First-principles data

When a free-standing (101) film of 8 cation layers cut from polar orthorhombic (Pca21) Hf0.5Zr0.5O2 (polar axis c, Hf and Zr in alternate planes, with 3 HF taken up on each face per 37 Å² cell) is calculated with LDA on r²SCAN+rVV10 geometries (remark: not checked against measurements; includes the effect of the field from its faces' net charge; it may have no barrier to the lower form; only metastable), the excess energy per surface area (mean of both faces, relative to the crystal and free HF at 0 K) is -0.799 J/m² and the energy relative to the bulk monoclinic (P21/c) phase and free HF at 0 K is -186.0 meV per cation.

When a freestanding polar orthorhombic (Pmn2_1) HfO2 (011) slab with 5 cation layers (indexed on a 3.4 × 5.1 × 3.8 Å cell, with 2 × (O replaced by NH) on each face per 43 Å² cell) is calculated with r²SCAN+rVV10 (remark: not checked against measurements; includes the effect of the field from its faces' net charge; it may have no barrier to the lower form; only metastable), the excess energy per surface area (mean of both faces, relative to the crystal and free NH3 and H2O at 0 K) is 2.660 J/m², the energy relative to the bulk monoclinic (P21/c) phase and free NH3 and H2O at 0 K is 831.2 meV per cation and the energy above the lowest structure found for this film is 205 meV per cation.